Calculated properties

When an O atom (bonded to 2 In, 1 Ga and 1 Zn at 1.85 to 2.41 Å) in non-crystalline In–Ga–Zn oxide with [In]:[Ga]:[Zn] = 2:1:1 (undefected host, quenched structure no. 3) is calculated with LAK on r²SCAN geometries (remark: such values missed their lab check; a learned potential made the glass), the ¹⁷O NMR quadrupolar coupling parameter C_Q is -2.82 MHz.
When an O atom (bonded to 1 In, 1 Ga and 1 Zn at 1.83 to 2.11 Å) in amorphous In-Ga-Zn oxide (In:Ga:Zn = 1:1:2) (defect-free, quenched sample 5) is calculated with LAK on r²SCAN geometries (remark: such values missed their lab check; a learned potential made the glass), the ¹⁷O NMR quadrupolar coupling parameter C_Q is 3.99 MHz.
We ran r2SCAN meta-GGA on an O atom (bonded to 3 In and 1 Ga; 3.49 Å from the defect) at interstitial H (charge -1; as a hydroxyl; nearest metals Ga at 2.3 Å, Ga at 2.6 Å, Ga at 2.7 Å, In at 2.8 Å and Ga at 3.1 Å) in amorphous InGaO_x (In/Ga = 1/2) (remark: such values missed their lab check; a learned potential made the glass; metals trap two of the electrons, and in HSE06 such forms are almost never as stable as charge +1; includes a lasting rearrangement of the glass) and found that its ¹⁷O NMR quadrupolar coupling parameter C_Q is 2.65 MHz and its electric field gradient asymmetry parameter is 0.51.
We ran LAK on r²SCAN geometries on an O atom (bonded to 1 In, 1 Ga and 1 Zn at 1.83 to 2.06 Å) in amorphous InGaZnO4 (cooled at 3 K/ps) (defect-free, quenched sample 5) (remark: such values missed their lab check; a learned potential made the glass) and found that its ¹⁷O NMR quadrupolar coupling parameter C_Q is 4.63 MHz.
When an O atom (neighbours Zn at 1.83 Å (which has 3 O), Zn at 1.92 Å (4 O), In at 2.12 Å (6 O), Zn at 2.50 Å (5 O); 3.26 Å from the defect) at an O vacancy holding one H (charge +1; as H on metal; the missing O was bonded to 1 In and 2 Zn; nearest metals Zn at 1.8 Å, In at 2.0 Å, Zn at 3.0 Å, Zn at 3.1 Å and Ga at 3.1 Å) in amorphous In-Ga-Zn oxide (In:Ga:Zn = 1:1:4) is calculated with LAK on r²SCAN geometries (remark: such values missed their lab check; a learned potential made the glass), the ¹⁷O NMR quadrupolar coupling parameter C_Q is 3.53 MHz and the electric field gradient asymmetry parameter is 0.21.
We ran HSE06 on r²SCAN geometries on an O atom (bonded to 3 In and 1 Ga; 2.48 Å from the defect) at an O vacancy holding two H (charge +2; as one H on metal and a hydroxyl; the missing O was bonded to 4 In; nearest metals In at 2.1 Å, In at 2.2 Å, In at 2.3 Å, In at 2.7 Å and In at 3.6 Å) in non-crystalline In–Ga–Zn oxide with [In]:[Ga]:[Zn] = 4:1:1 (remark: such values missed their lab check; a learned potential made the glass; includes a lasting rearrangement of the glass) and found that its ¹⁷O NMR quadrupolar coupling parameter C_Q is -1.73 MHz.
We ran HSE06 on r²SCAN geometries on an O atom (bonded to 3 In and 1 Zn; 2.85 Å from the defect) at interstitial H (charge -1; as H on metal; nearest metals In at 1.7 Å, In at 1.9 Å, In at 2.7 Å, In at 2.8 Å and In at 3.4 Å) in amorphous InZnO_x (In/Zn = 1/1) (remark: such values missed their lab check; a learned potential made the glass; usually not the lowest form at this charge; the sign means little, as η is near 1) and found that its ¹⁷O NMR quadrupolar coupling parameter C_Q is -2.74 MHz.
When an O atom (bonded to 4 Zn; 2.43 Å from the defect) at interstitial H (charge +1; as a hydroxyl; nearest metals Zn at 2.3 Å, Zn at 2.4 Å, Ga at 2.5 Å, Zn at 2.5 Å and Zn at 2.6 Å) in amorphous GaZnO_x (Ga/Zn = 1/2) is calculated with LAK on r²SCAN geometries (remark: such values missed their lab check; a learned potential made the glass), the ¹⁷O NMR quadrupolar coupling parameter C_Q is 2.34 MHz.
We ran r2SCAN meta-GGA on an O atom (bonded to 1 In and 2 Ga; 3.37 Å from the defect) at interstitial H (charge -1; as a hydroxyl; nearest metals Zn at 2.5 Å, In at 2.7 Å, Ga at 2.8 Å, In at 2.8 Å and In at 3.0 Å) in amorphous In-Ga-Zn oxide (In:Ga:Zn = 1:3:2) (remark: such values missed their lab check; a learned potential made the glass; metals trap two of the electrons, and in HSE06 such forms are almost never as stable as charge +1; includes a lasting rearrangement of the glass) and found that its ¹⁷O NMR quadrupolar coupling parameter C_Q is 4.97 MHz and its electric field gradient asymmetry parameter is 0.15.
When an O atom (bonded to 3 In; 3.26 Å from the defect) at an O vacancy (charge 0; the missing O was bonded to 2 In, 1 Ga and 1 Zn; nearest metals In at 1.5 Å, In at 1.7 Å, Ga at 2.3 Å, Zn at 2.9 Å and Ga at 3.4 Å) in non-crystalline In–Ga–Zn oxide with [In]:[Ga]:[Zn] = 3:1:2 is calculated with LAK on r²SCAN geometries (remark: such values missed their lab check; a learned potential made the glass; includes a lasting rearrangement of the glass), the ¹⁷O NMR quadrupolar coupling parameter C_Q is 3.81 MHz.
We ran HSE06 on r²SCAN geometries on an O atom (bonded to 2 Ga and 1 Zn; 2.88 Å from the defect) at an O vacancy holding one H (charge +1; as H on metal; the missing O was bonded to 3 Ga; nearest metals Ga at 2.0 Å, Ga at 2.4 Å, Ga at 2.5 Å, Ga at 3.1 Å and Zn at 3.5 Å) in amorphous Ga-Zn oxide (Ga:Zn = 5:1) (remark: such values missed their lab check; a learned potential made the glass) and found that its ¹⁷O NMR quadrupolar coupling parameter C_Q is 5.34 MHz.
When an O atom (bonded to 1 In and 3 Zn at 1.90 to 2.21 Å) in amorphous In-Ga-Zn oxide (In:Ga:Zn = 5:1:3) (defect-free, quenched sample 1) is calculated with HSE06 on r²SCAN geometries (remark: such values missed their lab check; a learned potential made the glass), the ¹⁷O NMR quadrupolar coupling parameter C_Q is -2.58 MHz.
We ran LAK on r²SCAN geometries on an O atom (bonded to 3 In and 1 Ga at 1.85 to 2.46 Å) in non-crystalline In–Ga–Zn oxide with [In]:[Ga]:[Zn] = 3:2:1 (undefected host, quenched structure no. 1) (remark: such values missed their lab check; a learned potential made the glass) and found that its ¹⁷O NMR quadrupolar coupling parameter C_Q is 3.00 MHz.
We ran LAK on r²SCAN geometries on an O atom (bonded to 3 In at 2.05 to 2.10 Å) in amorphous InGaO_x (In/Ga = 2/1) (undefected host, quenched structure no. 2) (remark: such values missed their lab check; a learned potential made the glass) and found that its ¹⁷O NMR quadrupolar coupling parameter C_Q is 4.92 MHz.
We ran r2SCAN meta-GGA on an O atom (bonded to 4 In at 2.09 to 2.23 Å) in amorphous In-Zn oxide (In:Zn = 2:1) (defect-free, quenched sample 2) (remark: such values missed their lab check; a learned potential made the glass) and found that its ¹⁷O NMR quadrupolar coupling parameter C_Q is 1.50 MHz and its electric field gradient asymmetry parameter is 0.45.
When an O atom (bonded to 2 In and 2 Zn; to 2 In and 1 Zn without the defect; 3.62 Å from the defect) at an O vacancy holding one H (charge -1; as H on metal; the missing O was bonded to 1 In, 1 Ga and 2 Zn; nearest metals Zn at 2.0 Å, In at 2.1 Å, Zn at 2.3 Å, Ga at 2.4 Å and Zn at 2.9 Å) in amorphous In-Ga-Zn oxide (In:Ga:Zn = 5:1:6) is calculated with r2SCAN meta-GGA (remark: such values missed their lab check; a learned potential made the glass; it may ionize in a larger cell; metals trap two of the electrons, and in HSE06 such forms are almost never as stable as charge +1), the ¹⁷O NMR quadrupolar coupling parameter C_Q is -3.14 MHz and the electric field gradient asymmetry parameter is 0.52.